Compound, Method, Most stable charge with Fermi level in mid gap [e]
CN on Se's site in free-standing monolayer 2H-WSe2, r2SCAN+rVV10, 0.00